Simulation summary

Formula & Case & Theory & Net spin on the atom (in its Voronoi cell) [electrons] \\
\hline
silicon & B$_{Si}$–Mn$_{i}$, charge +1, spin 5/2, about C3v symmetry, nucleus: Si with 4 Si at 2.35 to 2.36 Å, 4.64 Å from the atom with the most spin, mean of 3 alike & r2SCAN on HSE06 geometries & 0.010 \\